Simulation summary

DFT (PBEsol) gives CsPdBr$_3$ (No. 12) a lowest zone-center optical phonon frequency (negative if imaginary) of 22.78 cm-1. rMGGAC gives IrTeBr (No. 156) an electron band mass of 1.04 m_0.